Calculated properties

Compound	System	Functional	Remark	Adsorption energy before reaction (negative if bound) [eV]	Reaction energy (from the separated reactants to the separated products) [eV]	Reaction energy (from the separated reactants to the separated products, at the best site found) [eV]	Reaction energy (from the separated reactants to the adsorbed products, before desorption) [eV]	Desorption energy of the gaseous product [eV]
hydroxylated beta-Ga2O3 (010) surface with 5.8 terminal and 5.8 bridging OH groups per square nanometre	reaction O-H* + HfCl4 → O-HfCl3* + HCl (first ligand exchange), 1.37 nm² simulation cell	ωB97M-V//r2SCAN+rVV10	not checked against measurements	-2.67	-0.90	-2.28	-1.06	0.15